First-principles data

Crystal	System	Functional	Remark	Result
(10-14) surface of MgCl$_{2}$	reaction Mg* + 2 Cl* + H(Me2amd)(g) → Mg vacancy + MgCl(Me2amd)(g) + HCl(g) (Me2amd = N,N'-dimethylacetamidinate) at a top Mg atom (originally bonded to 5 Cl), surface unit cell of 1.56 nm²	ωB97M-V//r2SCAN+rVV10	r2SCAN+rVV10 missed its lab check on which materials etch	overall reaction energy per atom removed 3.52 eV
gaseous Ni(CH2CHCH2)Cl	-	ωB97X-D3(BJ)	-	dipole moment 5.33 D
electron-attachment-induced OH loss from gas-phase Nb(OH)4 giving Nb(OH)3⁻	-	ωB97M-V//ωB97X-D3(BJ)	not checked against measurements	thermochemical threshold energy at 0 K 4.11 eV
In-Ga-Zn oxide (amorphous, 2:1:3 metal atomic ratio)	Zn atom (bonded to 4 O; 2.46 Å from the defect) at interstitial H (charge -1; as a hydroxyl; nearest metals Zn at 2.3 Å, Zn at 2.4 Å, Zn at 2.5 Å, In at 2.5 Å and Zn at 2.7 Å)	DFT-r2SCAN	such values missed their lab check; a learned potential made the glass; it may ionize in a larger cell; metals trap two of the electrons, and in HSE06 such forms are almost never as stable as charge +1; includes a lasting rearrangement of the glass	quadrupole coupling C_Q of ⁶⁷Zn 38.6 MHz; field-gradient asymmetry η 0.42
CF$_{3}$ adsorbed on OH-terminated amorphous HfO$_{2}$ (6.7 OH nm⁻²)	not dissociated, surface concentration 0.84E14 cm-2	r2SCAN+rVV10	not checked against measurements; one small patch, and a learned potential made the glass	adsorption energy (negative if bound) -0.56 eV
dangling bond on a silicon atom with two nitrogen and one oxygen nearest neighbors, in the vicinity of the Si$_{2}$N$_{2}$O/Si(001) interface	3.5 Å into the amorphous Si2N2O from interface 1, total charge 0, reaction: Si• + HCl → Si-Cl + H	DFT-r2SCAN	one path at one site in one model; an end point may not be fully relaxed; the products have a lower arrangement; not checked against measurements	energy of the final state relative to the neutral dangling bond alone and HCl in the gas 1.11 eV
RuCp2 adsorbed on α-cristobalite SiO2(101) with 4.9 single silanols per nm²	not dissociated, surface concentration 0.61E14 cm-2	RPBE-D3//r2SCAN+rVV10	the same calculation in r2SCAN+rVV10 missed its lab check	adsorption energy (negative if bound) -0.73 eV
gas-phase reaction Al(N(CH3)2)2(iPr-amd) → Al(N(CH3)2)(iPr-amd) + N(CH3)2	iPr-amd: N,N'-diisopropylacetamidinate	ωB97M(2)//PBE0-D3(BJ)	not checked against measurements	reaction enthalpy at 298 K 399.5 kJ/mol
Si-terminated fluorite CoSi2(111) under a thin melt-quenched SiC layer	overlayer: 44 atoms/nm², samples averaged: 2, as-cut height of top layer over next (Co) layer: 0.77 Å, surface cell: 147 Å²	DFT-r2SCAN	a learned potential made the layer	mean Co-Si bond length between added atoms and the substrate 2.37 Å; mean Si-C bond length between added atoms and the substrate 1.98 Å; mean Si-Si bond length between added atoms and the substrate 2.50 Å
step in which adsorbed Rh(C$_{2}$H$_{5}$)(CO)$_{2}$ and adsorbed H react to give adsorbed Rh(CO)$_{2}$ and adsorbed C$_{2}$H$_{6}$ on Rh(111)	-	rev-vdW-DF2	this method puts whole depositions too far uphill	reaction energy (each species adsorbed separately) 0.14 eV
the gas-phase ligand exchange TaBr5 + SiCl4 → TaBr4Cl + SiBrCl3	-	transition-state theory with Eckart tunneling on r2SCAN-D4//ωB97X-D3(BJ)	not checked against measurements	log10 of the rate constant in cm³ molecule⁻¹ s⁻¹ (100 °C, high-pressure limit) -29.1; log10 of the rate constant in cm³ molecule⁻¹ s⁻¹ (200 °C, high-pressure limit) -26.2; log10 of the rate constant in cm³ molecule⁻¹ s⁻¹ (300 °C, high-pressure limit) -24.2; log10 of the rate constant in cm³ molecule⁻¹ s⁻¹ (400 °C, high-pressure limit) -22.9
freestanding (001)-oriented monoclinic HfO$_{2}$ (P21/c) thin film with a thickness of 6 cation layers	2×1 cell, bare, doped with 2 Gd for Hf and 1 O vacancy per 53 Å² cell, dopants in the middle layers	LDA on r2SCAN+rVV10 geometries	not checked against measurements; the doped film is only metastable	solution energy (taking up bixbyite Gd2O3 and giving off monoclinic HfO2) 0.791 eV per Gd; magnitude of the change on doping in the vacuum-level step 0.47 eV
gas-phase dissociation InMe3(NMe3)⁺ → InMe3⁺ + NMe3	-	ωB97M-V//ωB97X-D3(BJ)	not checked against measurements	dissociation energy at 0 K 1.51 eV
hydroxylated m-ZrO$_{2}$(-111) with 4.5 bridging OH/nm²	reaction hexyne → C6H10* (in which its C bonds to the surface's O; hexyne = 3-hexyne), supercell area 1.33 nm², p$_{gas}$ = 10 Pa	transition-state theory on HSE06-D3(BJ)//r2SCAN+rVV10	r2SCAN+rVV10 missed its lab check on sticking probabilities; the product can fall back, so it assumes a further step that takes 1 s; with estimated vibrations	log10 of the net rate per site in s⁻¹, ignoring competing reactions (150 °C) -6.9; log10 of the net rate per site in s⁻¹, ignoring competing reactions (250 °C) -8.3; log10 of the net rate per site in s⁻¹, ignoring competing reactions (350 °C) -9.4; log10 of the net rate per site in s⁻¹, ignoring competing reactions (450 °C) -10.1
H-covered InP(001)-2×2	reaction Al(CH3)3(g) + H* → Al(CH3)2* + CH4(g) (exchange with a surface group; the molecule's C atom bonds to the surface group's H atom, and the rest of the molecule stays on the surface) at a surface P atom, one H on each dimer, 1.39 nm² cell	HSE06-D3(BJ)//r2SCAN+rVV10	not checked against measurements	activation barrier (from the adsorbed state) 0.91 eV; transition-state energy (relative to the separated reactants) -0.37 eV; reverse barrier (from the adsorbed products) 0.97 eV
gallium nitride	Li incorporated on the Ga sublattice ($\mathrm{Li_{Ga}}$), charge -1, spin 1/2, about C3v symmetry, nucleus: Ga with 4 N at 1.95 to 1.96 Å, 2.97 Å from the atom with the most spin	r2SCAN on HSE06 geometries	the isotropic part lacks core polarization; in a test radical the isotropic part was over 25% off the all-electron value	isotropic ⁶⁹Ga hyperfine coupling a -6.22 MHz; axial ⁶⁹Ga hyperfine coupling b (A∥ = a + 2b) 0.25 MHz